First-principles data

* SrCaZr2O6 in P4/mmm: PBE (remark: doubtful) hole mass (harmonic mean over directions) 1.303 m_e
* CaCd2As2 (calcium cadmium arsenide) in P-3m1: PBE (remark: doubtful: the gap is so narrow that the bands may be inverted) hole mass (harmonic mean over directions) 0.055 m_e
* CdZnSSe in Pmm2, at p = 1 GPa: PBE hole mass (harmonic mean over directions) 0.265 m_e
* PbTiO3 (lead titanium oxide) in Imma: PBE (remark: doubtful) hole mass (harmonic mean over directions) 0.466 m_e